Simulation summary

Formula; Method; Trap depth of the first electron [eV]; E_rel (first electron) [eV]; Effective correlation energy U_eff [eV]
fourfold vacancy beside Nb and Mg in polar HfO2 at Δμ(O) = −4 eV; VASP (PBEsol, Makov-Payne); 1.75; 0.888; 0.478